Simulation summary

Mo2O12TeW (I4mm, no. 107) / rSCAN (remark: doubtful: it includes the strain energy of another functional's geometry) / energy of mixing from WMoO6 and TeMoO6 in the P4mm structure 4.302 meV/atom